Simulation summary

| Formula | Symmetry | Case | Theory | Remark | γ_eng at τ_peak [%] |
|---|---|---|---|---|---|
| Pt | Fm-3m, no. 225 | pure shear stress on the (001) plane in the [100] direction | RPBE | not checked against measurements; sensitive to the electronic smearing | 5.2 |